At the r²SCAN level, BaBr2O6 (Fdd2, No. 43) shows a r2SCAN electronic dielectric constant of 2.78.